First-principles data

Task: estimate the Boltzmann equation in r2SCAN+rVV10 result for Bi2TeS2 (No. 160).
Answer: ratio of coherence conductivity κ_c to total lattice thermal conductivity κ_L at 300 K (BTE with the r2SCAN functional) 10.00 %, highest-to-lowest directional ratio of lattice thermal conductivity κ_l at 300 K obtained by solving the BTE with r2SCAN force constants 2.57, lowest directional κ_L at 300 K (r2SCAN, phonon BTE) 0.82 W/m-K, ⟨Γ/ω⟩ (phonon BTE, r2SCAN, 300 K) 4.60 % and average lattice thermal conductivity at 300 K (r2SCAN+rVV10) 1.7 W/m-K